First-principles data

HSE predicts that the Ti$_{3}$Ir (0 1 0) surface in Immm, #71 (6.6 Å thick layer) has a work function of 4.55 eV.
GGA-PBEsol gives the Sr$_{4}$Mg$_{5}$La (1 1 0) surface in P4/mmm, #123 (5.7 Å thick layer) a work function of 2.85 eV.
GGA-PBEsol gives the (11-20) surface of LaPt4CuGa2 in R-3m (8.5 Å film) a work function of 4.54 eV.
AM05 gives the CaTaGe (1 0 1) surface in P4/nmm, #129 (7.2 Å thick layer) a work function of 1.74 eV.